Computed values

an O vacancy with added H near the interface of Al2O3 on Si(001), 0.2 Å into the amorphous Al2O3 from interface 1, the upper (001) face of Si against Al2O3 by HISS (remark: one site in one model; a metastable level in HSE06; the same calculation in HSE06 missed its lab check) => +1/0 trap level above the silicon valence band edge 1.30 eV
V_Si near the SiO2/Si(110) interface, Δz = 1.0 Å into Si from interface 1, bonded to 1 O, 3 Si by HISS (remark: one site in one model; one charge is only metastable; includes a wider rearrangement of the stack; not converged with the cell's size; the same calculation in HSE06 missed its lab check) => +2/+1 trap level above the silicon valence band edge -0.07 eV
interstitial H atom near the interface of a Si3N4 layer on Si(001), 0.5 Å into Si from interface 1, 1 N bond(s) at q = +1, 2 Si bond(s) at q = -1 by TASK (remark: one site in one model; one charge is only metastable; the H stays a proton, with its electrons on the stack's own atoms; the same calculation in HSE06 missed its lab check) => +1/0 trap level above the silicon valence band edge 1.38 eV
O vacancy with added 2 H near the interface of HfO2 on Si(001), 0.3 Å into the amorphous HfO2 from interface 1, the upper (001) face of Si against HfO2 by HISS (remark: one site in one model; one charge is only metastable; the same calculation in HSE06 missed its lab check) => +1/0 trap level above the silicon valence band edge -0.61 eV
Si4O5N2 on Si(001), Si dangling bond (backed by three Si, a centre of the Pb family) with added S near the interface, 0.9 Å into the Si from interface 1 by HSE06 (remark: one site in one model; a metastable level; a lower structure may be missing; the passivant also bonds to other atoms; a nearby site is lower; a lower state of another sort isn't counted; this method missed its lab check) => 0/-1 trap level above the silicon valence band edge 0.30 eV
V_O near an interface of HfO2/SiO2/Si(001), interface no. 4, lower (001) face of Si/amorphous SiO2, 0.9 Å from the interface into the SiO2, site coordinated by 2 Si by HSE06 (remark: one site in one model; a metastable level; not converged with the cell's size; this method missed its lab check) => +2/+1 trap level above the silicon valence band edge 0.29 eV, depth of the (+2/+1) transition level below the Si conduction band edge 0.84 eV, +2/+1 CTL referenced to the VBM of amorphous HfO2 3.50 eV, EC − Et (+2/+1, a-HfO2) 2.05 eV, +2/+1 CTL referenced to the VBM of amorphous SiO2 4.08 eV, EC − Et (+2/+1, a-SiO2) 3.40 eV
interstitial H near the interface of ZrO2/SiO2 on Si(001), 1.0 Å into the Si from interface 1, the upper (001) face of Si against SiO2, bonded to 2 Si at charge +1, bonded to 1 Zr at charge -1 by HSE06 (remark: one site in one model; one charge is only metastable; a lower state of another sort isn't counted; its depth differs with its charge; this method missed its lab check) => 0/-1 trap level above the silicon valence band edge -0.84 eV, depth of the (0/-1) transition level below the Si conduction band edge 1.96 eV, 0/-1 CTL referenced to the VBM of amorphous SiO2 3.13 eV, EC − Et (0/-1, a-SiO2) 4.34 eV, 0/-1 CTL referenced to the VBM of amorphous ZrO2 2.25 eV, EC − Et (0/-1, a-ZrO2) 2.81 eV